NaSr2ReO6 (space group P21/c) was studied in r²SCAN, where its electron band mass equals 1.60 m_0.
Within r2SCAN+rVV10, Na3ScSb2Se6 (space group C2/m) is found to have an electron band mass of 0.50 m_0.
BaFe2O4 (space group P6322) was studied in r2SCAN+U, where its electron band mass equals 12.00 m_0.
Within r2SCAN+rVV10, ZnAlSbTe (space group R3m) is found to have an electron band mass of 0.17 m_0.